clean W(110), surface W atom (bonded to 10 W; level with the surface's top heavy atom; one of 16 alike)
functional: RPBE ΔSCF on r²SCAN+rVV10 geometries
remark: its lab check passed, but had no case like this
core-level W 4f7/2 binding energy (from the Fermi level, calibrated to one measured line): 31.17 eV
core-level W 4f7/2 binding-energy shift (relative to the substrate's own line): -0.23 eV

W(110)/a-Al₂O₃/W(110) MIM structure with 6.2 added oxygen atoms per nm², W atom (bonded to 1 O at 2.04 Å and 10 W at 2.62 to 3.27 Å; bonded to the added O; 2.2 Å into the electrode from the electrode's outer plane) at interstitial O (3.3 Å into the electrode from the electrode's outer plane) in a stack
functional: PBEsol ΔSCF on r²SCAN geometries
remark: atoms' shifts narrowly missed their lab check; one small model of the interface; the stack has a lower, rebuilt form
core-level W 4f7/2 binding energy (from the Fermi level, calibrated to one measured line): 31.38 eV
core-level W 4f binding-energy shift (relative to the mean line inside the electrode without the defect): 0.23 eV
initial-state part of the W 4f shift (relative to the mean line inside the electrode without the defect): 0.28 eV
final-state (screening) part of the W 4f shift (relative to the mean line inside the electrode without the defect): -0.05 eV

monoclinic-phase HfO₂(010) capacitor with W(110) electrodes and 5.6 excess O atoms per nm², W atom (bonded to 3 O at 2.11 to 2.46 Å and 7 W at 2.65 to 3.23 Å; in the electrode's outer plane) in a stack
functional: PBEsol ΔSCF on r²SCAN geometries
remark: atoms' shifts narrowly missed their lab check; one small model of the interface
core-level W 4f7/2 binding energy (from the Fermi level, calibrated to one measured line): 31.70 eV
core-level W 4f binding-energy shift (relative to the mean line inside the electrode): 0.56 eV
initial-state part of the W 4f shift (relative to the mean line inside the electrode): 0.77 eV
final-state (screening) part of the W 4f shift (relative to the mean line inside the electrode): -0.21 eV

W(001)/orthorhombic Hf₀.₅Zr₀.₅O₂/W(001) stack with 6.0 extra O atoms per nm², W atom (bonded to 1 O at 2.09 Å and 10 W at 2.73 to 3.23 Å; bonded to the added O; 3.1 Å into the electrode from the electrode's outer plane that the polarization points towards) at interstitial O (3.0 Å into the electrode from the electrode's outer plane that the polarization points towards) in a stack
functional: r²SCAN ΔSCF
remark: atoms' shifts narrowly missed their lab check; one small model of the interface; the stack has a lower, rebuilt form
core-level W 4f7/2 binding energy (from the Fermi level, calibrated to one measured line): 31.31 eV
core-level W 4f binding-energy shift (relative to the mean line inside the electrode without the defect): 0.32 eV

bare Mo(110), W atom (in ClW; bonded to Cl, and to 4 Mo of the surface) of reacted WCl5 (split into ClW (on Mo) and 4 × Cl (on Mo)), coverage 0.89 per nm²
functional: PBEsol ΔSCF on r²SCAN+rVV10 geometries
remark: its lab check passed, but had no case like this; its calibration, in a metal, may not carry over; other products may be lower; less sure for a transition metal in a compound
core-level W 4f7/2 binding energy (from the Fermi level, calibrated to one measured line): 30.97 eV

clean Ru(0001), W atom (in F3W; bonded to 3 F, and to 2 Ru of the surface) of the adsorbed product of the step WF4* → WF3* + F* (earlier: WF6 dissociates at its bond to F, then the fragment gives F to the face), coverage 0.99 per nm²
functional: RPBE ΔSCF on r²SCAN+rVV10 geometries
remark: its lab check passed, but had no case like this; its calibration, in a metal, may not carry over; the product may have lower forms; less sure for a transition metal in a compound
core-level W 4f7/2 binding energy (from the Fermi level, calibrated to one measured line): 32.46 eV

clean Ir(111), W atom (in C4O4W; bonded to 4 C, and to 3 Ir of the surface) of reacted W(CO)6 (split into C4O4W (on Ir) and 2 × CO (on Ir)), coverage 0.98 per nm²
functional: RPBE ΔSCF on r²SCAN+rVV10 geometries
remark: its lab check passed, but had no case like this; its calibration, in a metal, may not carry over; other products may be lower; less sure for a transition metal in a compound
core-level W 4f7/2 binding energy (from the Fermi level, calibrated to one measured line): 31.00 eV

amorphous Al2O3 on monolayer WSe2, mean line of the regular W atoms inside the monolayer WSe2 in a stack
functional: r²SCAN ΔSCF on HSE06+D3(BJ) geometries
remark: one small model of the interface
core-level W 4f7/2 binding energy (from the valence band maximum of monolayer WSe2, calibrated to one measured line): 31.59 eV

W(110)/a-SiO₂/W(110) MIM structure with 1.8 added oxygen atoms per nm², W atom (bonded to 1 O at 2.34 Å and 10 W at 2.65 to 3.18 Å; in the electrode's outer plane) in a stack
functional: LAK ΔSCF on r²SCAN geometries
remark: atoms' shifts narrowly missed their lab check; one small model of the interface; the stack has a lower, rebuilt form
core-level W 4f7/2 binding energy (from the Fermi level, calibrated to one measured line): 31.06 eV
core-level W 4f binding-energy shift (relative to the mean line inside the electrode): -0.12 eV

gaseous tungsten hexachloride (WCl6), W atom (bonded to 6 Cl), isolated molecule
functional: PBEsol ΔSCF on r²SCAN+rVV10 geometries
remark: its lab check passed, but lacked some of these elements; its calibration, in a metal, may not carry over; functionals disagree widely; less sure for a transition metal in a compound
core-level W 4f7/2 binding energy (from the vacuum level, calibrated to one measured line): 42.62 eV